First-principles data

Within r²SCAN+U, BaYCuFeO5 [P4mm] is found to have a shortest Fe–O bond length of 1.85 Å, a shortest Cu–O bond length of 1.94 Å, a shortest Y–O bond length of 2.37 Å and a shortest Ba–O bond length of 2.76 Å.

SrNi2PH [Cmcm] was studied in DFT-r2SCAN, where its shortest Ni–H bond length equals 1.99 Å, its shortest Ni–P bond length equals 2.27 Å and its shortest Sr–H bond length equals 2.55 Å.

Within DFT-r2SCAN, Mg2Ag4Zn [Cmmm] is found to have a shortest Ag–Zn bond length of 2.70 Å and a shortest Mg–Ag bond length of 2.82 Å.

Within DFT-r2SCAN, La2ScRh4Sb3 (lanthanum scandium rhodium antimonide) [P-4m2] is found to have a shortest Rh–Sb bond length of 2.58 Å, a shortest Sc–Rh bond length of 2.67 Å and a shortest La–Sb bond length of 3.36 Å.